With HSE06, we obtain for monoclinic Rb<sub>2</sub>CaV<sub>2</sub>O<sub>7</sub> (P2<sub>1</sub>/c) a calculated band gap of 5.2 eV.

Calculations on tetragonal BiHfSnO<sub>6</sub> (P4<sub>2</sub>nm) with HSE06 yield a calculated band gap of 0.0 eV.